First-principles data

Calculations on tetragonal YPd2Si2 (space group I4/mmm) with r²SCAN yield a formation energy from the elements of -0.97 eV/atom.
Calculations on MoO3·H2O (space group P1) with r2SCAN+D4 yield an atomic volume of 10.2 A^3/atom.
Calculations on tetragonal BeNH (space group P4/nmm) (temperature: 300, carriers: electrons, doping: 19) with phonons at Γ and the response to a field (r2SCAN+rVV10) yield an εs (AMSET input) of 5.3 and an effective energy of the polar optical phonons of 126 meV.
Calculations on tetragonal K4Ga3AlSi4O16 (space group I-4) with GGA-PBEsol yield a theoretical density of 2.96 g/cm^3.
With rev-vdW-DF2, we obtain for ZrGeTe4 (space group Cmc21) a total magnetic moment per atom of 0.00 μ_B/atom.
With PBEsol, from the optical spectrum, we obtain for KAg2Sn2 (space group I4/mmm) (wavelength: 633, thickness: 10) a free-carrier plasma frequency ωp of 5.00 eV.
With r²SCAN, we obtain for Na2BrO(ClO2) (space group Pm) an atomic volume of 18.6 A^3/atom.
Calculations on Sr2Mg3Zn (space group P63/mmc) with r2SCAN, from the optical spectrum yield a free-carrier plasma frequency ωp of 3.32 eV.
Calculations on tetragonal TlAgI2 (space group I4/mcm) with r2SCAN, of the electrons alone, at long wavelengths yield a birefringence Δn of 0.063 and a refractive index of 2.480.
Calculations on Ca2AuSb (space group Fm-3m) with r²SCAN yield a total magnetic moment per atom of 0.00 μ_B/atom.
With r²SCAN, we obtain for orthorhombic BaCd2 (space group Imma) an ω_log (r2SCAN) of 5.4 meV, a clean-limit London penetration depth (r2SCAN) of 86 nm, a clean-limit coherence length (r2SCAN) of 767 nm and a product λ⟨ω²⟩ of EPC constant and mean square phonon frequency of 26 meV².
Calculations on monoclinic GeH2·NH3·H2O (space group P2_1/c) with r2SCAN+rVV10 yield a total magnetic moment per atom of 0.00 μ_B/atom.
With PBEsol, on the structure from HSE06, we obtain for trigonal Na3(N3)2F (space group P-3m1) a PBEsol high-frequency dielectric constant of 2.2.
With r2SCAN+rVV10, averaged at 300 K, we obtain for trigonal Mg2AsI (space group P-3m1) a mean hole effective mass mh* of 1.262 mₑ.
Calculations on Mg2RuGe (space group P63/mmc) with r²SCAN yield a solar-weighted absorptance of a planar surface of 45 %, a quasi-static Q_LSPR (−ε1/ε2) at 633 nm of 0.29, a R(633 nm) of 51 %, a luminous transmittance in daylight (10 nm film) of 44 %, a reflectance difference between polarizations at 633 nm of 34 points and an intermediate-to-maximum principal plasma frequency ratio of 1.
Calculations on hexagonal BaHgO2 (space group P6_322) with r²SCAN yield a total magnetic moment per atom of 0.00 μ_B/atom.
Calculations on cubic Li2ZnAl (space group F-43m) with linear response in PBEsol yield a total EPC strength of 0.30.
Calculations on tetragonal CaPt2O4 (space group P4_2/mmc) with r2SCAN, for the best-conducting or the mean polarisation yield an energy of the lowest-lying plasmon mode for the most conducting or the mean polarization of 2.56 eV.
Calculations on tetragonal KMg4InAs4 (space group I-4m2) with HSE06 yield a computed minimum direct band gap of 1.08 eV.
Calculations on cubic Ga4GeS4 (space group Pa-3) with r²SCAN yield a high-frequency dielectric constant ε∞ of 7.48.
With r²SCAN, we obtain for SrCa2C3S (space group P21) (no spin) an atomic volume of 18.6 A^3/atom.
With r2SCAN+rVV10, we obtain for orthorhombic Na2PtP (space group Cmcm) a width of the photon-energy interval showing hyperbolic behaviour of 0.14 eV, a C* of 6, a lightness index L* of 62, a color coordinate a* of 6, a CIE 1976 colour parameter b* of 3 and a plasma energy (minimum over polarisation directions) of 1.42 eV.
Calculations on trigonal LiP (space group P3_221) with r2SCAN+D4 yield a total magnetic moment per atom of 0.00 μ_B/atom.
With r²SCAN, we obtain for KNaMg2F6 (space group Amm2) (remark: without LO-TO splitting) a highest optical phonon frequency at Γ of 529 cm^-1.